Computed values

## hydroxylated α-Al2O3(0001) (15.3 bridging OH/nm²), C atom (in a molecule with no bond to the surface; bonded to H, 2 C and Zr; one of 5 alike) of intact adsorbed ZrCp(NMe2)3, surface concentration Γ = 0.73 nm⁻²
r²SCAN ΔSCF on r²SCAN+rVV10 geometries results
remark: its lab check passed, but had no case like this
E_B(C 1s) (adsorbate-free surface E_vac = 0, calibrated to one experimental line): 288.86 eV